DFT results

## monoclinic Li<sub>3</sub>Ag<sub>2</sub>Cl<sub>6</sub> (C2/m)
r2SCAN results
E<sub>f</sub>: -1.4 eV/atom

## monoclinic NiIrBi<sub>6</sub> (C2/m)
r²SCAN+rVV10 results
E<sub>f</sub>: 0.0 eV/atom

## tetragonal Fr<sub>3</sub>Ag<sub>2</sub>F<sub>6</sub> (I4/mmm)
r2SCAN results
E<sub>f</sub>: -2.1 eV/atom

## tetragonal ZrNbGe (I4/mmm)
r2SCAN results
E<sub>f</sub>: -0.8 eV/atom

## rhombohedral RbTl<sub>2</sub>Ga<sub>3</sub>F<sub>12</sub> (R-3m)
r2SCAN results
E<sub>f</sub>: -2.8 eV/atom

## triclinic Ba<sub>4</sub>Bi<sub>3</sub>F<sub>17</sub> (P1)
r2SCAN results
E<sub>f</sub>: -3.4 eV/atom

## monoclinic Ag<sub>2</sub>InSe<sub>2</sub>S (Cc)
r²SCAN+rVV10 results
E<sub>f</sub>: -0.3 eV/atom

## trigonal Ti<sub>3</sub>Ir<sub>2</sub>Zn (P-3m1)
r2SCAN results
E<sub>f</sub>: -0.7 eV/atom

## SmFe4P12 (Im-3)
r2SCAN results
E<sub>f</sub>: -0.5 eV/atom

## hexagonal Gd<sub>5</sub>Rh<sub>3</sub> (P6<sub>3</sub>/mcm)
r2SCAN results
E<sub>f</sub>: -0.6 eV/atom

## CsK3In2Cl6 (C2/m)
r²SCAN+rVV10 results
E<sub>f</sub>: -1.8 eV/atom

## Ba2Pd (P63mc)
r²SCAN+rVV10 results
E<sub>f</sub>: -0.4 eV/atom

## triclinic C<sub>6</sub>H<sub>14</sub>N<sub>4</sub>O<sub>6</sub>Zn (P-1)
r²SCAN+rVV10 results
E<sub>f</sub>: -0.7 eV/atom

## monoclinic MgH<sub>4</sub>S<sub>2</sub>Cl<sub>2</sub> (C2/m)
r²SCAN+rVV10 results
E<sub>f</sub>: -0.8 eV/atom

## rhombohedral Ba<sub>3</sub>CeZrS<sub>6</sub> (R-3c)
r²SCAN+rVV10 results
E<sub>f</sub>: -2.4 eV/atom

## rhombohedral AgTaWO<sub>6</sub> (R3)
r2SCAN results
E<sub>f</sub>: -2.2 eV/atom

## trigonal MnIr<sub>3</sub>Al<sub>2</sub> (P-3m1)
r2SCAN results
E<sub>f</sub>: -0.9 eV/atom

## cubic MgZr<sub>6</sub>Zn<sub>23</sub> (Fm-3m)
r2SCAN results
E<sub>f</sub>: -0.3 eV/atom

## tetragonal Ca<sub>2</sub>MnCu<sub>3</sub>Ge<sub>4</sub> (P-4m2)
r2SCAN results
E<sub>f</sub>: -0.4 eV/atom

## hexagonal Y<sub>10</sub>NiZn<sub>3</sub> (P6<sub>3</sub>/mmc)
r2SCAN results
E<sub>f</sub>: -0.2 eV/atom

## tetragonal Sr<sub>2</sub>La<sub>4</sub>Bi<sub>3</sub>O<sub>2</sub> (I4/mmm)
r²SCAN+rVV10 results
E<sub>f</sub>: -1.9 eV/atom

## rhombohedral Ca<sub>3</sub>MgAl<sub>8</sub> (R3m)
r2SCAN results
E<sub>f</sub>: -0.3 eV/atom

## orthorhombic NbGa (Cmcm)
r2SCAN results
E<sub>f</sub>: -0.4 eV/atom

## α-CeAl<sub>3</sub>
r2SCAN results
E<sub>f</sub>: -0.5 eV/atom